Simulation summary

Crystal & System & Functional & Remark & Gallium 2p3/2 core-electron binding energy shift (ΔCEBE) from the same level in the substrate [eV] \\
\hline
amorphous InGaZnO4 with 6.9 OH per nm² & surface Ga atom (bonded to 4 O, and to F of the adsorbate; 1.5 Å below the adsorbate-free surface's top heavy atom) beside reacted F2 (split into F (on Ga and Zn) and F (on Ga)), coverage 0.86 per nm² & PBEsol ΔSCF on r2SCAN+rVV10 geometries & its lab check passed, but had no case like this; one small patch, and a learned potential made the glass; the surface is metastable, as it has a lower form; other products may be lower & 0.85 \\